[HSE06 on r²SCAN+rVV10 geometries] Ti dopant on the Hf site at the 180° (010) domain wall in orthorhombic Pca2_1 HfO2, defect of charge 0 at (0, 0, 0) in paraelectric parent coordinates, one per 53 Å² of Pbca-like wall, tetragonal pattern inverted, polar layers unshifted, oxygen traversing the cation plane as the wall advances (remark: not checked against measurements): easier-direction activation barrier for a domain-wall step across the defect = 0.814 eV, ΔE‡ of the domain-wall step through the defect, harder direction = 0.820 eV, ΔE_barrier for the DW to pass the defect, overall, easier direction = 0.985 eV, highest overall energy barrier for domain-wall motion past the defect in the harder direction = 0.986 eV, clean-wall barrier for an equal wall area = 0.930 eV
[HSE06 on r²SCAN+rVV10 geometries] Hf in place of Zr at the 180° domain wall on (010) in polar orthorhombic (Pca21) Hf0.5Zr0.5O2, with the tetragonal pattern kept and the polar layers in register, cations ordered in planes that alternate along c, charge 0, defect at (0.5, 0, 0.5) of the non-polar parent's cell, one defect per 53 Å² of wall, wall moving with oxygen staying in its cation tetrahedron (remark: not checked against measurements): easier-direction activation barrier for a domain-wall step across the defect = 0.167 eV, ΔE‡ of the domain-wall step through the defect, harder direction = 0.183 eV, ΔE_barrier for the DW to pass the defect, overall, easier direction = 0.188 eV, highest overall energy barrier for domain-wall motion past the defect in the harder direction = 0.190 eV, clean-wall barrier for an equal wall area = 0.145 eV
[LDA on r²SCAN+rVV10 geometries] Al dopant on the Hf site at the 180° (010) domain wall in orthorhombic Pca2_1 Hf0.5Zr0.5O2, Pbca-type DW (tetragonal-mode reversal, no polar-layer shift), alternating (001) cation planes, charge state -1, defect site (0, 0, 0) of the nonpolar parent, 53 Å² of DW per defect, DW migration with O crossing the cation plane (remark: not checked against measurements; uncorrected for its images' field, which can attract the wall): easier-direction activation barrier for a domain-wall step across the defect = 0.606 eV, ΔE‡ of the domain-wall step through the defect, harder direction = 0.785 eV, ΔE_barrier for the DW to pass the defect, overall, easier direction = 0.949 eV, highest overall energy barrier for domain-wall motion past the defect in the harder direction = 0.956 eV
[LDA on r²SCAN+rVV10 geometries] Si in place of Zr at the 180° domain wall on (010) in polar orthorhombic (Pca21) ZrO2, with the tetragonal pattern reversed and the polar layers in register, which is locally Pbca, charge 0, defect at (0, 0, 0) of the non-polar parent's cell, one defect per 54 Å² of wall, wall moving with oxygen crossing the cation plane (remark: not checked against measurements): easier-direction activation barrier for a domain-wall step across the defect = 0.178 eV, ΔE‡ of the domain-wall step through the defect, harder direction = 0.668 eV, ΔE_barrier for the DW to pass the defect, overall, easier direction = 1.215 eV, highest overall energy barrier for domain-wall motion past the defect in the harder direction = 1.228 eV, clean-wall barrier for an equal wall area = 0.690 eV
[PBEsol on r²SCAN+rVV10 geometries] strontium substituting for barium at the 180-degree domain wall on (100) in tetragonal BaTiO3, coherently strained on SrTiO3, defect in the 0 charge state at (0, 0, 0) of the non-polar reference cell, areal defect density on the wall 1/65 Å⁻², flat-wall migration (remark: not checked against measurements): easier-direction activation barrier for a domain-wall step across the defect = 0.292 eV, ΔE‡ of the domain-wall step through the defect, harder direction = 0.329 eV, ΔE_barrier for the DW to pass the defect, overall, easier direction = 0.330 eV, highest overall energy barrier for domain-wall motion past the defect in the harder direction = 0.330 eV, clean-wall barrier for an equal wall area = 0.307 eV
[LDA on r²SCAN+rVV10 geometries] N dopant on the O site at the 180° (010) domain wall in orthorhombic Pca2_1 ZrO2, tetragonal mode in antiphase across the wall, in-register polar layers (Pbca-like), -1 charge state, defect position (0.25, 0.75, 0.25) in nonpolar parent cell units, O site of coordination number 3, one defect every 54 Å² of wall, wall motion via oxygen crossing the cation layer (remark: not checked against measurements; uncorrected for its images' field, which can attract the wall): easier-direction activation barrier for a domain-wall step across the defect = 0.646 eV, ΔE‡ of the domain-wall step through the defect, harder direction = 0.684 eV, ΔE_barrier for the DW to pass the defect, overall, easier direction = 0.733 eV, highest overall energy barrier for domain-wall motion past the defect in the harder direction = 0.747 eV
[r²SCAN on r²SCAN+rVV10 geometries] Al in place of Zr at the 180° domain wall on (010) in polar orthorhombic (Pca21) ZrO2, with the tetragonal pattern kept and the polar layers in register, charge -1, defect at (0, 0, 0) of the non-polar parent's cell, one defect per 54 Å² of wall, wall moving with oxygen staying in its cation tetrahedron (remark: not checked against measurements; the wall slides freely from some places; uncorrected for its images' field, which can attract the wall): easier-direction activation barrier for a domain-wall step across the defect = 0.115 eV, ΔE‡ of the domain-wall step through the defect, harder direction = 0.252 eV, ΔE_barrier for the DW to pass the defect, overall, easier direction = 0.489 eV, highest overall energy barrier for domain-wall motion past the defect in the harder direction = 0.490 eV
[PBEsol on r²SCAN+rVV10 geometries] polar orthorhombic Pca2₁ HfO2 with Y on an Hf site paired with a vacant O site at the 180° domain wall on (010), sign change of the tetragonal order parameter at a locally Pbca wall, polar sheets in register, charge +1 defect at (x, y, z) = (0, 0, 0) and (0.25, -0.25, -0.25) of the nonpolar parent cell, 3-fold O site, one such defect every 53 Å² of wall, O crosses the metal plane during wall migration (remark: not checked against measurements; the defect partly reverses its neighbours; the defect changes its form as the wall passes; a layer can be half reversed, so the wall's places are only nominal; a lower path may be missing; uncorrected for its images' field, which can attract the wall): easier-direction activation barrier for a domain-wall step across the defect = 1.012 eV, ΔE‡ of the domain-wall step through the defect, harder direction = 1.231 eV, ΔE_barrier for the DW to pass the defect, overall, easier direction = 1.257 eV, highest overall energy barrier for domain-wall motion past the defect in the harder direction = 1.324 eV
[HSE06 on r²SCAN+rVV10 geometries] Hf dopant on the Zr site at the 180° (010) domain wall in orthorhombic Pca2_1 ZrO2, no sign change of the tetragonal X2⁻ mode, polar layers in register, net charge 0, defect at fractional position (0, 0, 0) of the nonpolar parent, wall area 54 Å² per defect, wall migration by the shift-inside path (O stays in its cation tetrahedron) (remark: not checked against measurements): easier-direction activation barrier for a domain-wall step across the defect = 0.036 eV, ΔE‡ of the domain-wall step through the defect, harder direction = 0.070 eV, ΔE_barrier for the DW to pass the defect, overall, easier direction = 0.080 eV, highest overall energy barrier for domain-wall motion past the defect in the harder direction = 0.082 eV, clean-wall barrier for an equal wall area = 0.041 eV
[PBEsol on r²SCAN+rVV10 geometries] N dopant on the O site at the 180° (010) domain wall in orthorhombic Pca2_1 HfO2, with the tetragonal pattern reversed and the polar layers in register, which is locally Pbca, at +1% biaxial strain across the polar axis, charge -1, defect at (0.25, 0.25, 0.25) of the non-polar parent's cell, 4-fold O site, one defect per 53 Å² of wall, wall moving with oxygen crossing the cation plane (remark: not checked against measurements; uncorrected for its images' field, which can attract the wall): easier-direction activation barrier for a domain-wall step across the defect = 0.863 eV, ΔE‡ of the domain-wall step through the defect, harder direction = 0.871 eV, ΔE_barrier for the DW to pass the defect, overall, easier direction = 0.925 eV, highest overall energy barrier for domain-wall motion past the defect in the harder direction = 0.936 eV
[r²SCAN+rVV10] polar orthorhombic Pca2₁ HfO2 with an O vacancy at the 180° domain wall on (010), tetragonal mode in antiphase across the wall, in-register polar layers (Pbca-like), 0 charge state, defect position (0.25, 0.75, 0.25) in nonpolar parent cell units, O site of coordination number 3, one defect every 106 Å² of wall, wall motion via oxygen crossing the cation layer (remark: not checked against measurements): easier-direction activation barrier for a domain-wall step across the defect = 1.333 eV, ΔE‡ of the domain-wall step through the defect, harder direction = 1.392 eV, ΔE_barrier for the DW to pass the defect, overall, easier direction = 1.611 eV, highest overall energy barrier for domain-wall motion past the defect in the harder direction = 1.624 eV, clean-wall barrier for an equal wall area = 1.570 eV
[r²SCAN on r²SCAN+rVV10 geometries] bismuth substituting for lead at the 180-degree domain wall on (100) in tetragonal PbTiO3, coherently strained on SrTiO3, defect in the +1 charge state at (0, 0, 0) of the non-polar reference cell, areal defect density on the wall 1/65 Å⁻², flat-wall migration (remark: not checked against measurements; uncorrected for its images' field, which can attract the wall): easier-direction activation barrier for a domain-wall step across the defect = 0.216 eV, ΔE‡ of the domain-wall step through the defect, harder direction = 0.482 eV
[PBEsol on r²SCAN+rVV10 geometries] Mg in place of Al at the 180° domain wall on (11-20) in wurtzite AlN, the armchair inversion boundary, charge -1, one defect per 107 Å² of wall, wall moving held flat (remark: not checked against measurements; uncorrected for its images' field, which can attract the wall): easier-direction activation barrier for a domain-wall step across the defect = 1.777 eV, ΔE‡ of the domain-wall step through the defect, harder direction = 1.777 eV, ΔE_barrier for the DW to pass the defect, overall, easier direction = 1.913 eV, highest overall energy barrier for domain-wall motion past the defect in the harder direction = 1.913 eV
[PBEsol on r²SCAN+rVV10 geometries] Pb-site vacancy defect within a 180° ferroelectric domain wall lying in the (100) plane of tetragonal PbTiO3, coherently strained on SrTiO3, defect in the -2 charge state at (0, 0, 0) of the non-polar reference cell, areal defect density on the wall 1/65 Å⁻², flat-wall migration (remark: not checked against measurements; uncorrected for its images' field, which can attract the wall): easier-direction activation barrier for a domain-wall step across the defect = 0.248 eV, ΔE‡ of the domain-wall step through the defect, harder direction = 0.361 eV, ΔE_barrier for the DW to pass the defect, overall, easier direction = 0.492 eV, highest overall energy barrier for domain-wall motion past the defect in the harder direction = 0.493 eV
[LDA on r²SCAN+rVV10 geometries] Nb dopant on the Zr site at the 180° (010) domain wall in orthorhombic Pca2_1 ZrO2, defect of charge +1 at (0, 0, 0) in paraelectric parent coordinates, one per 54 Å² of Pbca-like wall, tetragonal pattern inverted, polar layers unshifted, oxygen traversing the cation plane as the wall advances (remark: not checked against measurements; uncorrected for its images' field, which can attract the wall): easier-direction activation barrier for a domain-wall step across the defect = 0.753 eV, ΔE‡ of the domain-wall step through the defect, harder direction = 0.773 eV, ΔE_barrier for the DW to pass the defect, overall, easier direction = 0.787 eV, highest overall energy barrier for domain-wall motion past the defect in the harder direction = 0.788 eV
[r²SCAN+rVV10] scandium substituted for lithium at the 180° domain wall on the (11-20) plane of LiNbO3 (space group R3c), Y-wall, charge state +2, defect site (0.25, 0.25, 0.25) in rhombohedral coordinates of the non-polar reference structure, 82 Å² wall area per defect (remark: not checked against measurements; uncorrected for its images' field, which can attract the wall): easier-direction activation barrier for a domain-wall step across the defect = 0.613 eV, ΔE‡ of the domain-wall step through the defect, harder direction = 0.654 eV, ΔE_barrier for the DW to pass the defect, overall, easier direction = 0.720 eV, highest overall energy barrier for domain-wall motion past the defect in the harder direction = 0.730 eV
[PBEsol on r²SCAN+rVV10 geometries] Al in place of Hf at the head-to-tail 90° domain wall on (011) in polar orthorhombic (Pca21) HfO2, a twin that exchanges b and c, by the operation (a,c,b), charge -1, defect at (0, 0, 0) of the non-polar parent's cell, one defect per 74 Å² of wall, wall moving with oxygen staying in its cation tetrahedron (remark: not checked against measurements; the periodic cell distorts the wall's potential step; the wall slides freely from some places; uncorrected for its images' field, which can attract the wall): easier-direction activation barrier for a domain-wall step across the defect = 0.006 eV, ΔE‡ of the domain-wall step through the defect, harder direction = 0.227 eV, ΔE_barrier for the DW to pass the defect, overall, easier direction = 0.353 eV, highest overall energy barrier for domain-wall motion past the defect in the harder direction = 0.385 eV
[r²SCAN on r²SCAN+rVV10 geometries] Zr_Al at the 180° domain wall parallel to (21-30) in hexagonal wurtzite AlN, IDB* structure, kink-kink separation 2.5 cells, kink-mediated wall motion using the existing kinks, defect charge state q = +1, areal density 1/(82 Å²) on the wall (remark: not checked against measurements; uncorrected for its images' field, which can attract the wall): easier-direction activation barrier for a domain-wall step across the defect = 0.712 eV, ΔE‡ of the domain-wall step through the defect, harder direction = 0.724 eV, ΔE_barrier for the DW to pass the defect, overall, easier direction = 1.107 eV, highest overall energy barrier for domain-wall motion past the defect in the harder direction = 1.109 eV
[HSE06 on r²SCAN+rVV10 geometries] Gd dopant on the Hf site at the 180° (100) domain wall in orthorhombic Pca2_1 HfO2, no sign change of the tetragonal X2⁻ mode, polar layers in register, net charge -1, defect at fractional position (0, 0, 0) of the nonpolar parent, wall area 51 Å² per defect, wall migration by the shift-inside path (O stays in its cation tetrahedron) (remark: not checked against measurements; the fixed cell favours places midway through a step; depends on the cell's width; uncorrected for its images' field, which can attract the wall): easier-direction activation barrier for a domain-wall step across the defect = 0.020 eV, ΔE‡ of the domain-wall step through the defect, harder direction = 0.022 eV, ΔE_barrier for the DW to pass the defect, overall, easier direction = 0.433 eV, highest overall energy barrier for domain-wall motion past the defect in the harder direction = 0.436 eV
[HSE06 on r²SCAN+rVV10 geometries] Y dopant on the Zr site at the 180° (100) domain wall in orthorhombic Pca2_1 ZrO2, with the tetragonal pattern reversed and the polar layers in register, charge -1, defect at (0, 0, 0) of the non-polar parent's cell, one defect per 51 Å² of wall, wall moving with oxygen crossing the cation plane (remark: not checked against measurements; uncorrected for its images' field, which can attract the wall): easier-direction activation barrier for a domain-wall step across the defect = 0.039 eV, ΔE‡ of the domain-wall step through the defect, harder direction = 0.186 eV, ΔE_barrier for the DW to pass the defect, overall, easier direction = 0.204 eV, highest overall energy barrier for domain-wall motion past the defect in the harder direction = 0.216 eV
[r²SCAN+rVV10] Bi dopant on the Hf site at the 180° (010) domain wall in orthorhombic Pca2_1 Hf0.5Zr0.5O2, Pbca-type DW (tetragonal-mode reversal, no polar-layer shift), alternating (001) cation planes, charge state -1, defect site (0, 0, 0) of the nonpolar parent, 53 Å² of DW per defect, DW migration with O crossing the cation plane (remark: not checked against measurements; uncorrected for its images' field, which can attract the wall): easier-direction activation barrier for a domain-wall step across the defect = 0.788 eV, ΔE‡ of the domain-wall step through the defect, harder direction = 0.864 eV, ΔE_barrier for the DW to pass the defect, overall, easier direction = 0.825 eV, highest overall energy barrier for domain-wall motion past the defect in the harder direction = 0.895 eV
[r²SCAN+rVV10] Zn_Al at the 180° domain wall parallel to (11-20) in hexagonal wurtzite AlN, armchair domain wall, defect charge -1, wall area per defect 107 Å², moving as a flat plane (remark: not checked against measurements; uncorrected for its images' field, which can attract the wall): easier-direction activation barrier for a domain-wall step across the defect = 1.957 eV, ΔE‡ of the domain-wall step through the defect, harder direction = 1.957 eV, ΔE_barrier for the DW to pass the defect, overall, easier direction = 2.110 eV, highest overall energy barrier for domain-wall motion past the defect in the harder direction = 2.110 eV
[PBEsol on r²SCAN+rVV10 geometries] polar orthorhombic Pca2₁ HfO2 with Sr on an Hf site paired with a vacant O site at the 180° domain wall on (010), tetragonal order retained and polar layers in registry across the DW, defect charge 0, sites (0, 0, 0) and (0.25, -0.25, 0.25) of the nonpolar reference cell, O site coordination 3, 1 pair/53 Å² of DW, DW propagation by intra-tetrahedral O displacement (remark: not checked against measurements; the defect partly reverses its neighbours; the defect changes its form as the wall passes; a layer can be half reversed, so the wall's places are only nominal; an upper bound): easier-direction activation barrier for a domain-wall step across the defect = 0.059 eV, ΔE‡ of the domain-wall step through the defect, harder direction = 1.652 eV, ΔE_barrier for the DW to pass the defect, overall, easier direction = 0.849 eV, highest overall energy barrier for domain-wall motion past the defect in the harder direction = 1.769 eV
[LDA on r²SCAN+rVV10 geometries] manganese substituting for titanium at the 180-degree domain wall on (100) in tetragonal PbTiO3, coherently strained on SrTiO3, defect in the 0 charge state at (0.5, 0.5, 0.5) of the non-polar reference cell, areal defect density on the wall 1/65 Å⁻², flat-wall migration (remark: not checked against measurements; may not be converged with the cell's length): easier-direction activation barrier for a domain-wall step across the defect = 0.411 eV, ΔE‡ of the domain-wall step through the defect, harder direction = 0.411 eV, ΔE_barrier for the DW to pass the defect, overall, easier direction = 0.471 eV, highest overall energy barrier for domain-wall motion past the defect in the harder direction = 0.473 eV, clean-wall barrier for an equal wall area = 0.360 eV
[r²SCAN+rVV10] O-site vacancy defect within a 180° ferroelectric domain wall lying in the (100) plane of tetragonal BaTiO3, coherently strained on SrTiO3, defect in the +2 charge state at (0.5, 0, 0.5) of the non-polar reference cell, areal defect density on the wall 1/65 Å⁻², flat-wall migration (remark: not checked against measurements; uncorrected for its images' field, which can attract the wall): easier-direction activation barrier for a domain-wall step across the defect = 0.285 eV, ΔE‡ of the domain-wall step through the defect, harder direction = 0.285 eV, ΔE_barrier for the DW to pass the defect, overall, easier direction = 0.299 eV, highest overall energy barrier for domain-wall motion past the defect in the harder direction = 0.299 eV
[PBEsol on r²SCAN+rVV10 geometries] Mg substituting for Al paired with O substituting for N at the 180° domain wall on (11-20) in wurtzite AlN, inversion domain boundary of armchair type, boundary area per complex 107 Å², charge state 0, constituents at (0.333, 0.667, 0) and (0.333, 0.667, -0.5) in the nonpolar reference structure, boundary forced to stay flat as it advances (remark: not checked against measurements): easier-direction activation barrier for a domain-wall step across the defect = 1.486 eV, ΔE‡ of the domain-wall step through the defect, harder direction = 1.756 eV, ΔE_barrier for the DW to pass the defect, overall, easier direction = 1.961 eV, highest overall energy barrier for domain-wall motion past the defect in the harder direction = 2.433 eV, clean-wall barrier for an equal wall area = 1.873 eV
[LDA on r²SCAN+rVV10 geometries] O in place of N at the 180° domain wall on (21-30) in wurtzite AlN, an IDB* with a kink every 2½ cells, whose step moves those kinks, at -2% biaxial strain across the polar axis, charge +1, one defect per 81 Å² of wall (remark: not checked against measurements; uncorrected for its images' field, which can attract the wall): easier-direction activation barrier for a domain-wall step across the defect = 1.041 eV, ΔE‡ of the domain-wall step through the defect, harder direction = 1.045 eV, ΔE_barrier for the DW to pass the defect, overall, easier direction = 1.367 eV, highest overall energy barrier for domain-wall motion past the defect in the harder direction = 1.410 eV
[r²SCAN+rVV10] V_N at a (21-30) 180° domain wall in wurtzite AlN, IDB* structure, kink-kink separation 2.5 cells, kink-mediated wall motion using the existing kinks, defect charge state q = +3, areal density 1/(123 Å²) on the wall (remark: not checked against measurements; uncorrected for its images' field, which can attract the wall): easier-direction activation barrier for a domain-wall step across the defect = 0.272 eV, ΔE‡ of the domain-wall step through the defect, harder direction = 0.273 eV, ΔE_barrier for the DW to pass the defect, overall, easier direction = 2.039 eV, highest overall energy barrier for domain-wall motion past the defect in the harder direction = 2.421 eV
[r²SCAN on r²SCAN+rVV10 geometries] Si in place of Hf at the 180° domain wall on (010) in polar orthorhombic (Pca21) HfO2, with the tetragonal pattern reversed and the polar layers in register, which is locally Pbca, at +1% biaxial strain across the polar axis, charge 0, defect at (0, 0, 0) of the non-polar parent's cell, one defect per 53 Å² of wall, wall moving with oxygen crossing the cation plane (remark: not checked against measurements; a lower path may be missing): easier-direction activation barrier for a domain-wall step across the defect = 0.789 eV, ΔE‡ of the domain-wall step through the defect, harder direction = 1.128 eV, ΔE_barrier for the DW to pass the defect, overall, easier direction = 1.556 eV, highest overall energy barrier for domain-wall motion past the defect in the harder direction = 1.556 eV
[r²SCAN+rVV10] Y_Al at the 180° domain wall parallel to (21-30) in hexagonal wurtzite AlN, IDB* wall with kinks 2½ cells apart that move as it steps, under -2% biaxial strain transverse to the polar axis, one defect of charge 0 per 81 Å² of wall (remark: not checked against measurements): easier-direction activation barrier for a domain-wall step across the defect = 0.997 eV, ΔE‡ of the domain-wall step through the defect, harder direction = 1.045 eV, ΔE_barrier for the DW to pass the defect, overall, easier direction = 1.476 eV, highest overall energy barrier for domain-wall motion past the defect in the harder direction = 1.516 eV, clean-wall barrier for an equal wall area = 1.251 eV
[r²SCAN on r²SCAN+rVV10 geometries] Ta_Al at the 180° domain wall parallel to (10-10) in hexagonal wurtzite AlN, IDB* boundary (zigzag), defect carrying charge +2, sheet density of one defect per 93 Å², wall translated with a flat profile (remark: not checked against measurements; uncorrected for its images' field, which can attract the wall): easier-direction activation barrier for a domain-wall step across the defect = 2.622 eV, ΔE‡ of the domain-wall step through the defect, harder direction = 2.807 eV, ΔE_barrier for the DW to pass the defect, overall, easier direction = 3.244 eV, highest overall energy barrier for domain-wall motion past the defect in the harder direction = 3.324 eV
[LDA on r²SCAN+rVV10 geometries] nitrogen substituting for oxygen at the 180-degree domain wall on (100) in tetragonal PbTiO3, coherently strained on SrTiO3, defect in the -1 charge state at (0.5, 0.5, 0) of the non-polar reference cell, areal defect density on the wall 1/65 Å⁻², flat-wall migration (remark: not checked against measurements; uncorrected for its images' field, which can attract the wall; may not be converged with the cell's length): easier-direction activation barrier for a domain-wall step across the defect = 0.253 eV, ΔE‡ of the domain-wall step through the defect, harder direction = 0.253 eV, ΔE_barrier for the DW to pass the defect, overall, easier direction = 0.521 eV, highest overall energy barrier for domain-wall motion past the defect in the harder direction = 0.523 eV